DFT results

| formula | space group | case | functional | density of states within about 0.4 eV of the Fermi level [states/eV per atom] |
|---|---|---|---|---|
| Mg3Y3IrAgCu | P3 | neutral Cu-on-Mg antisite, 27-atom cell | DFT-PBEsol | 0.739 |